Computed values

Compound; Symmetry; System; Functional; Remark; Result
LaPt2Ge; Pnma; (100) surface, 7.6 Å film; HISS; doubtful: it includes the strain energy of another functional's geometry; γ_surf 1.48 J/m²
Sn8Cu2AuPd3; Pm, no. 6; -; PET-MAD-S 1.6 (machine-learned potential); -; "G_H 25.77 GPa; polycrystalline Young's modulus (Hill) 70.00 GPa; frequency of the highest optical mode at Γ in the computed cell 208.4 cm^-1; Pd2CuSn4–Au2CuSn4 mixing energy (R-3m endmembers as reference) -2.901 meV atom⁻¹; VRH Poisson's ratio 0.358; longitudinal sound velocity v_l (polycrystalline) 3.628 km/s"
CrTa2NbC4; R3m; Hf substituting for Nb, 1 in 4; r²SCAN; -; "unit cell dimension a 3.148 Å; c-axis lattice parameter 30.04 Å; average nearest-neighbor distance at the 6-coordinate dopant site 2.258 Å; volumetric strain based on volume per atom 0.693 %"
Nb2HfSr3O9; P4/mmm, no. 123; V_Sr⁰ center (site 1 of 2), 30-atom simulation cell, with respect to the elemental phases; r²SCAN-L; doubtful: it includes the strain energy of another functional's geometry; ΔE_f 2.42 eV
Zr2HfCN2(110) surface; I4/mmm, no. 139; 4.6 Å slab; HSE; doubtful: it includes the strain energy of another functional's geometry; γ_surf 1.77 J/m²
Sc2GaAl2N5; R3m; neutral Sc vacancy (site 2 of 2), 40-atom cell; LDA; doubtful; total spin magnetic moment of the cell 0.916 μ_B
MgLi2Br4; Cmmm, no. 65; Bi_Mg center, 1 of 8 replaced; AM05; doubtful: differences from other cells or methods may come from unequal k-meshes, smearings or other settings; highest spin moment of any atom 0.506 μ_B
Au5Pd3Nb; Imm2, no. 44; -; GGA-PBEsol; -; E_form -0.17 eV atom⁻¹
Cd6S2SeTe3; P3m1, no. 156; V_Cd⁰ center (site 6 of 6), 36-atom simulation cell, with respect to the elemental phases; r²SCAN+rVV10; -; ΔE_f 3.20 eV
IrVNbTi(110) surface; F-43m, no. 216; 8.7 Å slab; HSE; doubtful: it includes the strain energy of another functional's geometry; γ_surf 2.61 J/m²
Sc2Pd3Sn2; R3m; (11-20) surface, 9.1 Å film; LDA; -; D(E) averaged from about 0.2 eV below to about 0.2 eV above E_F 0.765 states/eV per atom
Sn3Ge7Si6; R3m, no. 160; Si_Ge⁰ center (site 4 of 7), 48-atom simulation cell, with respect to the elemental phases; LDA; doubtful: it includes the strain energy of another functional's geometry; ΔE_f 0.13 eV
Ge8Sn4SeSTe10; Cm, no. 8; -; LDA; doubtful: it includes the strain energy of another functional's geometry; E_form -0.15 eV atom⁻¹
Ta2S; -; P_S center in a sheet, 1 of 8 replaced; GGA-PBEsol; -; substitution energy 0.42 eV
Zn6IrCa2(0001) surface; P-3m1, no. 164; 11.9 Å slab; r²SCAN; -; γ_surf 0.97 J/m²
GaCr3Mn2S8; R-3m, no. 166; Cr_Mn⁰ center, simulation box of 28 atoms; r²SCAN; -; "total spin magnetic moment of the cell 1 μ_B; highest spin moment of any atom 4.191 μ_B"
Cu2LiKCl4; I222, no. 23; -; HSE; -; calculated min. direct gap 4.544 eV
Hg2K2AsSb; P3m1, no. 156; K_i⁰ center, 24-atom simulation cell, with respect to the elemental phases; mBEEF; doubtful: it includes the strain energy of another functional's geometry; ΔE_f 1.06 eV
Ruddlesden–Popper Sr3Ti2O7; I4/mmm; Bi substituting for Ti, 1 in 8; r²SCAN+D3(BJ)-ATM; -; substitution energy 9.27 eV
GaIn4Mg2; P1, no. 1; -; GGA-PBEsol; -; D(E) averaged from about 0.4 eV below to about 0.4 eV above E_F 0.404 states/eV per atom
Al4Zr5; P6_3/mcm, no. 193; -; HSE; -; D(E) averaged from about 0.4 eV below to about 0.4 eV above E_F 0.586 states/eV per atom
GaPtSi; F-43m, no. 216; Sb_Si center, 1 of 8 replaced; HSE; -; substitution energy 0.25 eV
Ga3B15P16O2; Cm; close pair; BEEF-vdW; doubtful: it includes the strain energy of another functional's geometry; pair binding energy (negative = bound) -2.380 eV
CrN; I4/m, no. 87; Fe_Cr center, 1 of 12 replaced; r²SCAN; -; "unit cell dimension a 7.501 Å; c-axis lattice parameter 3.104 Å; average nearest-neighbor distance at the 4-coordinate dopant site 1.864 Å; volumetric strain based on volume per atom -0.464 %"